clausthalite (PbSe), carriers: electrons by DFT-HSE06 → HSE06 conduction-band effective mass in the light-mass direction 0.07 m_0, HSE06 conduction-band effective mass in the heavy-mass direction 0.07 m_0, assured m*_DOS,e (HSE06) 0.15 m_0, HSE06 conduction-band complexity factor 3, assured Nv*K* for electrons (HSE06) 3, minimum vertical separation between the two lowest conduction bands near the CBM (HSE06) 1.57 eV